Calculated properties

Calculations on HfTiZr₂Ta₄Ge₄ (P4mm) (under uniaxial strain of +2% in the [100] direction) with PET-MAD-S 1.6 (machine-learned potential) yield an energy relative to the unstrained cell of -0.485 meV/atom and a uniaxial stress, positive in tension of -0.162 GPa.

With AM05, we obtain for Pd₂AgCu₃ (Fddd) (remark: doubtful: it includes the strain energy of another functional's geometry) a formation energy of -0.04 eV/atom.

Calculations on La₃Y₂LuO₉ (P3m1) (under biaxial strain of -0.75% in the (101̄0) plane) with DFT-HSE06 yield a computed band gap of 4.94 eV.

With M11, we obtain for β-BaB₂O₄ (under uniaxial strain of -2% in the [0001] direction) a computed band gap of 11.78 eV. As measured, unstrained BaB2O4 (β, R3c) has a band gap of 6.2 eV.